a free-standing (010) film of 8 cation layers cut from non-polar orthorhombic (Pbcn) HfO2, indexed on a 4.9 × 5.7 × 5.2 Å cell, bare
functional: one-shot HSE06 on r²SCAN+rVV10 orbitals and geometries
remark: not checked against measurements; the k-mesh can miss a band edge
average ionization potential of the two surfaces: 8.07 eV
depth of the conduction band minimum below the vacuum level, averaged over both faces: 2.16 eV
calculated band gap E<sub>g</sub> (counting any surface states): 5.91 eV

freestanding (101)-oriented tetragonal Hf<sub>0.5</sub>Zr<sub>0.5</sub>O<sub>2</sub> (P42/nmc) thin film with a thickness of 3 cation layers, indexed on a 3.6 × 3.6 × 5.2 Å cell, Hf and Zr in alternate planes, in-plane lattice relaxed, with areas as cut, bare
functional: r²SCAN+rVV10
remark: not checked against measurements; the film left that phase as it relaxed, and what it became depends on the search; the k-mesh can miss a band edge
average ionization potential of the two surfaces: 7.61 eV
depth of the conduction band minimum below the vacuum level, averaged over both faces: 3.21 eV
calculated band gap E<sub>g</sub> (counting any surface states): 4.40 eV

free-standing ZrO<sub>2</sub> slab (parent phase: polar orthorhombic Pca21, orientation: (001), cation layers: 8), polar axis ∥ c, H<sub>2</sub>O adsorbed on both sides (2 per side per 27 Å² cell), the positive side losing 1 H⁺ per cell to the negative side
functional: r²SCAN+rVV10
remark: not checked against measurements; sensitive to the arrangement of H; the k-mesh can miss a band edge
ionization energy at the positive polar face: 6.04 eV
VBM depth below the vacuum level of the negative polar face: 5.39 eV
P+ surface electron affinity: 1.85 eV
depth of the conduction band minimum below the vacuum level of the negative polar face: 1.20 eV
calculated band gap E<sub>g</sub> (counting any surface states): 4.19 eV